When Cd4SeTe5Zn2 in Cm is calculated with r2SCAN meta-GGA, the ΔEf is -0.58 eV per atom.
We ran r2SCAN meta-GGA on Al8La3Y in P3m1 and found that its ΔEf is -0.53 eV per atom.
We ran MS0 on GeSiTa in Cmmm and found that its ΔEf is -0.20 eV per atom.
We ran DFT (PBEsol) on Au4BaCaSi4 in Cmmm and found that its ΔEf is -0.52 eV per atom.
We ran vdW-DF-cx on Ca6Ge2O in Fm-3m (remark: doubtful: it includes the strain energy of another functional's geometry) and found that its ΔEf is -1.17 eV per atom.
When CdCu2SeSiTe3 in Cm is calculated with r2SCAN meta-GGA, the ΔEf is -0.28 eV per atom.
When TiPb2S3Se3 in P3m1 is calculated with SCAN (remark: doubtful: it includes the strain energy of another functional's geometry), the ΔEf is -0.43 eV per atom.
We ran HSE06 hybrid DFT on Ag2SrTe2 in I4/mmm and found that its ΔEf is -0.82 eV per atom.